Computed values

When a Ge(Al) center in InAl₃As₄ (P-43m) (alloy with an ordered atomic arrangement) is calculated with r²SCAN (remark: this charge state isn't settled), the net atomic charge of Ge from Bader analysis, defect charge state +1 is 0.57 e and the net atomic charge of Ge from Bader analysis, defect charge state -1 is 0.45 e.